{"formula": "otherwise H-covered Si(001)-2×1 with rebonded SB steps", "case": "reaction PH3(g) → PH2* + H* (dissociative adsorption) at the two atoms of the upper terrace's last dimer (bare Si and bare Si), 4.73 nm² cell", "xc": "transition-state theory on r2SCAN+rVV10", "remark": "this method missed its lab check on barriers", "log10(rate/s⁻¹) per free site from the gas at 1 Torr, 400 °C": 4.7, "log10(rate/s⁻¹) per free site from the gas at 1 Torr, 600 °C": 4.2, "log10(rate/s⁻¹) per free site from the gas at 1 Torr, 800 °C": 3.9, "log10(rate/s⁻¹) per free site from the gas at 1 Torr, 1000 °C": 3.7, "log10 of the surface reaction rate constant in s⁻¹, starting from the adsorbed state, at 400 °C": 9.0, "log10 of the surface reaction rate constant in s⁻¹, starting from the adsorbed state, at 600 °C": 9.9}